When TiMo8 (I4/mmm) is calculated with EAM (force field), the volume is 15.8 Å³ per atom.